First-principles data

1. monoclinic CsLiPuO₃ in #11: DFT (r2SCAN) electron DOS effective mass 10 m₀, 300 K effective density of conduction-band states N_C 8.1e+20 cm⁻³, CB1–CB2 separation within the CBM spin channel 0.00 eV, exchange splitting between the conduction band minima of the two spin channels 1.19 eV, valence-band hole effective mass 2.4 m₀, m_h* (DOS) 4.4 m₀
2. cubic HgCd₇Te₈ in #216: r2SCAN+rVV10 electron DOS effective mass 0.079 m₀, 300 K effective density of conduction-band states N_C 5.6e+17 cm⁻³, gap to the next-higher conduction band 0.75 eV, valence-band hole effective mass 0.56 m₀, m_h* (DOS) 1.6 m₀, valence-band effective DOS at room temperature 5.2e+19 cm⁻³
3. Sr2PtO4 in Pbam: DFT (r2SCAN) electron DOS effective mass 5.0 m₀, 300 K effective density of conduction-band states N_C 2.8e+20 cm⁻³, gap to the next-higher conduction band 0.00 eV, valence-band hole effective mass 2.1 m₀, m_h* (DOS) 3.0 m₀, valence-band effective DOS at room temperature 1.3e+20 cm⁻³
4. monoclinic Sr₂FeNbO₆ in #14: r2SCAN+U electron DOS effective mass 6.3 m₀, 300 K effective density of conduction-band states N_C 3.9e+20 cm⁻³, CB1–CB2 separation within the CBM spin channel 0.00 eV, valence-band hole effective mass 2.2 m₀, m_h* (DOS) 2.6 m₀, valence-band effective DOS at room temperature 1.1e+20 cm⁻³
5. monoclinic SrHfSiO₅ in #15: DFT (r2SCAN) electron DOS effective mass 0.82 m₀, 300 K effective density of conduction-band states N_C 1.8e+19 cm⁻³, gap to the next-higher conduction band 0.33 eV, valence-band hole effective mass 1.4 m₀, m_h* (DOS) 8.0 m₀, valence-band effective DOS at room temperature 5.7e+20 cm⁻³
6. monoclinic C₁₅H₈BrCl₂FO in #7: r2SCAN+rVV10 electron DOS effective mass 10 m₀, 300 K effective density of conduction-band states N_C 7.9e+20 cm⁻³, gap to the next-higher conduction band 0.00 eV, valence-band hole effective mass 6.4 m₀, m_h* (DOS) 7.8 m₀, valence-band effective DOS at room temperature 5.4e+20 cm⁻³
7. rhombohedral Gd₇RuI₁₂ in #148: r2SCAN+rVV10 electron DOS effective mass 13 m₀, 300 K effective density of conduction-band states N_C 1.1e+21 cm⁻³, CB1–CB2 separation within the CBM spin channel 0.00 eV, valence-band hole effective mass 10 m₀, m_h* (DOS) 5.5 m₀, valence-band effective DOS at room temperature 3.2e+20 cm⁻³
8. MnWO4 in P21/c: r2SCAN+U electron DOS effective mass 0.95 m₀, 300 K effective density of conduction-band states N_C 2.3e+19 cm⁻³, CB1–CB2 separation within the CBM spin channel 0.00 eV, valence-band hole effective mass 3.6 m₀, m_h* (DOS) 6.2 m₀, valence-band effective DOS at room temperature 3.9e+20 cm⁻³
9. trigonal Sr₂CaO₃ in #164: DFT (r2SCAN) electron DOS effective mass 1.2 m₀, 300 K effective density of conduction-band states N_C 3.5e+19 cm⁻³, gap to the next-higher conduction band 2.00 eV, valence-band hole effective mass 1.5 m₀, m_h* (DOS) 2.9 m₀, valence-band effective DOS at room temperature 1.2e+20 cm⁻³
10. monoclinic Li₃In(AsO₄)₂ in #12: DFT (r2SCAN) electron DOS effective mass 0.46 m₀, 300 K effective density of conduction-band states N_C 7.8e+18 cm⁻³, gap to the next-higher conduction band 2.39 eV, valence-band hole effective mass 2.7 m₀, m_h* (DOS) 7.0 m₀, valence-band effective DOS at room temperature 4.7e+20 cm⁻³
11. monoclinic KNaAs₂O₆ in #15: DFT (r2SCAN) electron DOS effective mass 0.56 m₀, 300 K effective density of conduction-band states N_C 1e+19 cm⁻³, gap to the next-higher conduction band 1.16 eV, valence-band hole effective mass 9.8 m₀, m_h* (DOS) 12 m₀, valence-band effective DOS at room temperature 9.9e+20 cm⁻³
12. monoclinic C₇H₆O₃S in #14: r2SCAN+rVV10 electron DOS effective mass 8.8 m₀, 300 K effective density of conduction-band states N_C 6.6e+20 cm⁻³, gap to the next-higher conduction band 0.00 eV, valence-band hole effective mass 5.9 m₀, m_h* (DOS) 8.0 m₀, valence-band effective DOS at room temperature 5.6e+20 cm⁻³
13. tetragonal Ba₃Er₂O₅Cl₂ in #139: DFT (r2SCAN) electron DOS effective mass 0.60 m₀, 300 K effective density of conduction-band states N_C 1.2e+19 cm⁻³, gap to the next-higher conduction band 0.36 eV, valence-band hole effective mass 1.5 m₀, m_h* (DOS) 4.3 m₀, valence-band effective DOS at room temperature 2.2e+20 cm⁻³
14. α-TeI in P-1: r2SCAN+rVV10 electron DOS effective mass 0.30 m₀, 300 K effective density of conduction-band states N_C 4.2e+18 cm⁻³, gap to the next-higher conduction band 0.21 eV, valence-band hole effective mass 1.8 m₀, m_h* (DOS) 3.3 m₀, valence-band effective DOS at room temperature 1.5e+20 cm⁻³
15. C12H14Br2N2Zn in C2/c: r2SCAN+rVV10 electron DOS effective mass 3.9 m₀, 300 K effective density of conduction-band states N_C 1.9e+20 cm⁻³, gap to the next-higher conduction band 0.00 eV, valence-band hole effective mass 4.4 m₀, m_h* (DOS) 6.8 m₀, valence-band effective DOS at room temperature 4.5e+20 cm⁻³
16. trigonal MgGaAlF₆ in #149: DFT (r2SCAN) electron DOS effective mass 2.3 m₀, 300 K effective density of conduction-band states N_C 9e+19 cm⁻³, gap to the next-higher conduction band 0.98 eV, valence-band hole effective mass 1.7 m₀, m_h* (DOS) 2.8 m₀, valence-band effective DOS at room temperature 1.1e+20 cm⁻³
17. rhombohedral TlScTe₂ in #166: r2SCAN+rVV10 electron DOS effective mass 3.4 m₀, 300 K effective density of conduction-band states N_C 1.6e+20 cm⁻³, gap to the next-higher conduction band 0.43 eV, valence-band hole effective mass 0.19 m₀, m_h* (DOS) 0.20 m₀, valence-band effective DOS at room temperature 2.3e+18 cm⁻³
18. triclinic Ag₂CoAlF₇ in #2: r2SCAN+U electron DOS effective mass 0.55 m₀, 300 K effective density of conduction-band states N_C 1e+19 cm⁻³, CB1–CB2 separation within the CBM spin channel 1.57 eV, exchange splitting between the conduction band minima of the two spin channels 0.00 eV, valence-band hole effective mass 9.9 m₀, m_h* (DOS) 7.8 m₀
19. NaSn2Cl5 in Pnnm: r2SCAN+rVV10 electron DOS effective mass 2.3 m₀, 300 K effective density of conduction-band states N_C 8.8e+19 cm⁻³, gap to the next-higher conduction band 0.13 eV, valence-band hole effective mass 1.3 m₀, m_h* (DOS) 1.3 m₀, valence-band effective DOS at room temperature 3.8e+19 cm⁻³
20. monoclinic Rb₃Sc₂CrS₆ in #12: DFT (r2SCAN) electron DOS effective mass 2.8 m₀, 300 K effective density of conduction-band states N_C 1.2e+20 cm⁻³, CB1–CB2 separation within the CBM spin channel 0.01 eV, exchange splitting between the conduction band minima of the two spin channels 0.10 eV, valence-band hole effective mass 1.4 m₀, m_h* (DOS) 1.9 m₀
21. trigonal Ag₃Fe(CN)₆ in #162: DFT (r2SCAN) electron DOS effective mass 1.8 m₀, 300 K effective density of conduction-band states N_C 6.1e+19 cm⁻³, CB1–CB2 separation within the CBM spin channel 3.17 eV, exchange splitting between the conduction band minima of the two spin channels 2.93 eV, valence-band hole effective mass 5.4 m₀, m_h* (DOS) 4.8 m₀
22. C4H8AgNO3S2 in P21/c: r2SCAN+rVV10 electron DOS effective mass 2.8 m₀, 300 K effective density of conduction-band states N_C 1.2e+20 cm⁻³, gap to the next-higher conduction band 0.00 eV, valence-band hole effective mass 3.1 m₀, m_h* (DOS) 3.5 m₀, valence-band effective DOS at room temperature 1.6e+20 cm⁻³
23. tetragonal K₂SeBr₆ in #128: r2SCAN+rVV10 electron DOS effective mass 1.3 m₀, 300 K effective density of conduction-band states N_C 3.8e+19 cm⁻³, gap to the next-higher conduction band 0.00 eV, valence-band hole effective mass 1.5 m₀, m_h* (DOS) 3.6 m₀, valence-band effective DOS at room temperature 1.7e+20 cm⁻³
24. NaAgCdCl4 in Imma: r2SCAN+rVV10 electron DOS effective mass 0.36 m₀, 300 K effective density of conduction-band states N_C 5.3e+18 cm⁻³, gap to the next-higher conduction band 1.21 eV, valence-band hole effective mass 4.1 m₀, m_h* (DOS) 11 m₀, valence-band effective DOS at room temperature 8.7e+20 cm⁻³